[DFT-PBE] RuPtPd2Si4 [Pm]: E_f = -0.61 eV atom⁻¹
[GFN1-xTB (tight binding)] Ge5Si [Imm2], +0.5% biaxial strain in the (001) plane (remark: doubtful: the gap is so narrow that the bands may be inverted): conduction-band effective mass = 0.31 m_e
[WC] Mn2SSe [P3m1], +1.6% biaxial strain in the (10-10) plane (remark: not the ground state): magnetization M = 2.46 μB per atom
[DFT-PBEsol] ordered NiGe0.125Si0.875 [Pm], +2% (100) biaxial strain: V/N = 12.2 Å³/atom
[GFN1-xTB (tight binding)] MoS2, atomically thin sheet, -1% uniaxial strain along the shortest lattice vector: computed energy gap = 1.30 eV
[DFT-PBEsol] La2PtSi6 [Amm2], -1.6% biaxial strain in the (001) plane: V/N = 19.5 Å³/atom
[PET-MAD-S 1.6 (machine-learned potential)] K4HgAs2 [R-3m]: isotropic shear modulus μ (Hill approximation) = 6.70 GPa, isotropic Young's modulus in the Voigt–Reuss–Hill (VRH) scheme = 17.65 GPa, C11 = 26.62 GPa, C12 = 10.34 GPa, C13 = 7.97 GPa, C33 = 39.92 GPa
[PET-OMAD-S (machine-learned potential)] Nb4C3Hf [P63/mmc], +3% biaxial strain in (0001), no Poisson relaxation: strain energy E_s = 31.95 meV atom⁻¹, average of the two in-plane principal stresses (tension taken as positive) = 12.07 GPa
[MACE-MPA-0 (machine-learned potential)] TlPbI2Br [P4/mmm]: V/N = 47.8 Å³/atom
[DFT-PBEsol] ordered AlSb0.25As0.75 [P-43m], +0.75% (001) biaxial strain: V/N = 24.6 Å³/atom
[DFT-PBE] Al2S3 [R-3c], +1% (0001) biaxial strain: unit-cell parameter a = 6.134 Å, unit-cell parameter c = 16.36 Å, crystal density = 2.806 g/cm³, mean nearest-neighbour (NN) spacing = 2.406 Å, shortest S–neighbor distance in the first coordination shell = 2.406 Å, distance from sulfur to the furthest atom in its first coordination sphere = 2.475 Å [expt.: unstrained Al2S3 (γ, R-3c): density = 2.36 g/cm³]
[AM05] PbFCl-type CaFCl: bulk modulus B = 55 GPa
[r²SCAN+D3(BJ)] AlNbSe2Te2 [P-6m2]: V/N = 24.0 Å³/atom
[RPBE] Ga2AlNSb2 [I-4m2]: DOS near E_F (about ±0.2 eV) = 0.297 states/eV per atom
[DFT (LDA)] NaLaTi2O6 [P4/mmm] (remark: doubtful: it includes the strain energy of another functional's geometry): E_f = -3.38 eV atom⁻¹
[DFT (LDA)] GaB5N3P3 [P3m1], at 3 GPa: V/N = 9.3 Å³/atom